Computed values

| crystal | space group | case | functional | remark | result |
|---|---|---|---|---|---|
| monoclinic AuGeAs2 | C2/m, no. 12 | at 10 GPa | r2SCAN-L | - | density of states within about 0.2 eV of the Fermi level 0.334 states/eV per atom; mean Fermi velocity 9.469 10⁵ m/s |
| monoclinic AlPdTe4 | C2/m, no. 12 | (001)-plane biaxial strain: -2.4% | DFT (PBEsol) | without LO-TO splitting | top optical phonon 295 cm⁻¹ |